| compound | space group | system | method | remark | result |
|---|---|---|---|---|---|
| Ga2Ni3Mn | P-3m1, trigonal | -0.75% (0001) biaxial strain | LDA | - | net moment 0.6 μB/atom |
| Ag2LaSrGe2 | P-3m1, trigonal | - | vdW-DF-cx | doubtful: it relaxed to a cell whose proportions differ from the given one's by over 8% | volume 24 Å³/atom |